{"formula": "Cu3ZnAl2", "sg": "Imma", "case": "(001) surface, 12.5 Å film", "xc": "hybrid DFT (HSE06)", "work function Φ [eV]": 4.7}
{"formula": "ClO2SbSr", "sg": "Cmcm", "xc": "DFT (LDA)", "remark": "doubtful", "directional harmonic mean hole mass ⟨1/m_h*⟩⁻¹ [m0]": 2.474}
{"formula": "NbMoGe4", "sg": "C2/m", "case": "(110) surface, 9.3 Å film", "xc": "DFT (r2SCAN)", "work function Φ [eV]": 4.9}
{"formula": "Y4Al2O", "case": "(100) film, about 11 Å thick (on the ordered crystal's own axes), with In for the outermost Y", "xc": "DFT (PBEsol)", "work function Φ [eV]": 3.5}